First-principles data

## isolated slab with 8 metal-atom layers built from bulk P42/nmc Hf0.5Zr0.5O2 in the (112) orientation, Miller indices referred to a 3.6 × 3.6 × 5.2 Å cell, alternating Hf and Zr planes, 5 H2O adsorbed per 37 Å² cell on each surface
r2SCAN+rVV10 results
remark: not checked against measurements; the film left that phase as it relaxed, and what it became depends on the search
effective coordination number (ECN) in cation layer 1 from the surface, top and bottom averaged: 6.8
effective coordination number (ECN) in cation layer 2 from the surface, top and bottom averaged: 6.6
effective coordination number (ECN) in cation layer 3 from the surface, top and bottom averaged: 6.8
effective coordination number (ECN) in cation layer 4 from the surface, top and bottom averaged: 6.7

## substrate-free ZrO2 film 5 cation layers thick, cut parallel to the (111) plane of the monoclinic P21/c crystal, -1.5% equibiaxial strain, adsorbate-free
r2SCAN+rVV10 results
remark: not checked against measurements
effective coordination number (ECN) in cation layer 1 from the surface, top and bottom averaged: 5.6
effective coordination number (ECN) in cation layer 2 from the surface, top and bottom averaged: 6.7
effective coordination number (ECN) in cation layer 3 from the surface, top and bottom averaged: 6.7

## substrate-free HfO2 film 12 cation layers thick, cut parallel to the (100) plane of the monoclinic P21/c crystal, clean slab
r2SCAN+rVV10 results
remark: not checked against measurements
effective coordination number (ECN) in cation layer 1 from the surface, top and bottom averaged: 5.3
effective coordination number (ECN) in cation layer 2 from the surface, top and bottom averaged: 6.7
effective coordination number (ECN) in cation layer 3 from the surface, top and bottom averaged: 6.8
effective coordination number (ECN) in cation layer 4 from the surface, top and bottom averaged: 6.8
effective coordination number (ECN) in cation layer 5 from the surface, top and bottom averaged: 6.8
effective coordination number (ECN) in cation layer 6 from the surface, top and bottom averaged: 6.8

## a free-standing (01-12) film of 8 cation layers cut from α (corundum, R-3c) Al2O3, indexed on a 4.8 × 4.8 × 13.0 Å cell, with 1 × (O added as a peroxide) on each face per 24 Å² cell
r2SCAN+rVV10 results
remark: not checked against measurements
effective coordination number (ECN) in cation layer 1 from the surface, top and bottom averaged: 5.2
effective coordination number (ECN) in cation layer 2 from the surface, top and bottom averaged: 5.7
effective coordination number (ECN) in cation layer 3 from the surface, top and bottom averaged: 5.8
effective coordination number (ECN) in cation layer 4 from the surface, top and bottom averaged: 5.8

## freestanding (100)-oriented rutile GeO2 (P42/mnm) film 2 cation layers thick, clean slab
r2SCAN+rVV10 results
remark: not checked against measurements; the film left that phase as it relaxed, and what it became depends on the search
effective coordination number (ECN) in cation layer 1 from the surface, top and bottom averaged: 4.0